amorphous InGaZnO4, Zn atom (bonded to 5 O at 2.05 to 2.22 Å), defect-free, quenched sample 6
functional: r2SCAN with semicore states
remark: such values missed their lab check; a learned potential made the glass
electric quadrupole interaction constant C_Q(⁶⁷Zn): 16.3 MHz